First-principles data

| Compound | Symmetry | System | Method | Result | observed |
|---|---|---|---|---|---|
| tetragonal Cu2ZnTiTe4 | P-42m | temperature: 900, bands: hse06, carriers: holes, doping: 19 | perturbation theory (r2SCAN) | ε∞ used in AMSET 8.3 | - |
| Mo2CrB6P12 | P-62m | temperature: 300 | Boltzmann equation in r2SCAN | lattice thermal conductivity (κxx + κyy + κzz)/3 at 300 K (r2SCAN, BTE) 74.30 W/m·K; minimum over directions of the r2SCAN lattice thermal conductivity (LTC) at 300 K 53.23 W/m·K; r2SCAN anisotropy ratio (max/min) of the lattice thermal conductivity κL at 300 K 1.6; mean relative phonon linewidth at 300 K (r2SCAN) 0.2 % | - |
| Fe2CoNi3 | Cmmm | - | r2SCAN | net magnetic moment μ 1.6 μ_B/atom | - |
| CsAu2Cd2 | I4/mmm | (101) surface | r2SCAN+rVV10 | workfunction 2.3 eV | - |
| Ru2HfSi | Fm-3m | - | HSE06 | calculated band-gap energy 0.8 eV | - |
| monoclinic K2Ba2TeO6 | C2/c | - | r2SCAN0 | total (electronic + ionic) dielectric constant 11 | - |
| hexagonal Hf2TaN3 | P6_3/mmc | - | r2SCAN | principal plasma energy ratio ħω_p,mid/ħω_p,max 1; flat-surface absorptance averaged over the solar spectrum 35 %; visible light transmission (VLT) at 10 nm film thickness 20 %; −ε1/ε2 at 633 nm 0.41; reflectance at 633 nm 65 %; polarised reflectance contrast ΔR at 633 nm 7 points | - |
| 2H-MoTe2 | P6_3/mmc | - | HSE06, on the structure from r2SCAN+D4 | ε∞ (HSE06) 14.75 | electronic permittivity 20.3 (2H, in the basal plane, infrared reflectivity) |